First-principles data

ZnIrTaMg (space group F-43m); r²SCAN; lattice constant a: 6.285 Å
K2NiF4-type potassium tetrafluorozincate, O on the F site (O_F) (6-fold site), 1/20 substitution; HSE06; lattice constant a: 4.094 Å; length of lattice vector c: 13.16 Å; average nearest-neighbor distance at the 2-coordinate dopant site: 2.018 Å; ΔV_atom/V_atom: 0.479 %